Computed values

Compound; System; Functional; Isotropic ¹³C hyperfine coupling constant [MHz]; b(¹³C) (where A∥ = a + 2b) [MHz]; Spin-up minus spin-down electron count in the atom's Voronoi cell [electrons]
4H-SiC; Si–vacancy complex (Si_C–V_C), 4H polytype, charge +1, spin 1/2, on the quasi-cubic site of C and the quasi-cubic site of C, about C1 symmetry, nucleus: C with 4 Si at 1.86 to 1.90 Å, 3.78 Å from the atom with the most spin; DD-PBE0 on HSE06 geometries; 19.4; 5.14; 0.046